DFT results

compound; space group; system; functional; remark; result
vacancy-ordered double perovskite Cs2HfI6; -; -; MACE-MPA-0 (machine-learned potential); -; "modulus of rigidity (Hill average) 3.19 GPa; Young's modulus (Voigt–Reuss–Hill average) 8.19 GPa; elastic stiffness coefficient c11 8.84 GPa; elastic stiffness coefficient c12 5.06 GPa; elastic stiffness coefficient c44 4.53 GPa"
TaSiC2; P63mc; on the lattice of TiSiC2; DFT (PBEsol); -; "mean nearest-neighbor separation 1.921 Å; mean Ta-site bond distance (CN = 4) 2.034 Å"
LaNbO6Sn2; C2/m; -; DFT (PBE); -; "mass density 5.892 g/cm³; mean nearest-neighbor separation 2.099 Å; unit-cell edge length a 9.970 Å; cell length b 5.791 Å; cell length c 6.605 Å; lattice angle β of the conventional cell 123.3 deg"
Ta3V3B8; Cm; -2.4% biaxial strain in the (001) plane; MACE-MPA-0 (machine-learned potential); -; volume 9.3 Å³/atom
Fe2NiPt; Pmmm; -; SCAN; -; calculated bandgap 0.00 eV
Ag2Li; P-3m1; -; optB88-vdW; -; minimum optical phonon frequency ω_min at the Γ point (imaginary modes negative) 48.61 cm^-1
NbScSi; Fmmm; -; r2SCAN meta-GGA; -; average DOS within approximately ±0.2 eV of the Fermi level 0.466 states/eV per atom
Al4AsP2Sb; R3m; -; GFN1-xTB (tight binding); -; compression modulus 69 GPa
InGa3N4; P3m1; -3% uniaxial strain along [0001]; DFT (PBEsol); -; volume 12.2 Å³/atom
SiTeZr; P4/nmm; -; MACE-MPA-0 (machine-learned potential); -; "elastic stiffness coefficient c44 3.31 GPa; ν (Hill average) 0.294; longitudinal wave speed c_L in a polycrystal 3.355 km s⁻¹; v_t (polycrystal) 1.813 km s⁻¹; θ_D from the mean sound velocity 209.3 K"
InN4Sc2Y; P4mm; (001) biaxial strain, ε = -2.25%; r2SCAN meta-GGA; -; minimum optical phonon frequency ω_min at the Γ point (imaginary modes negative) 111.5 cm^-1
CoLuMnO4; R3m; -; PET-OMat-S (machine-learned potential); without LO-TO splitting; highest phonon wavenumber at q = 0 (without LO–TO splitting) 664 cm^-1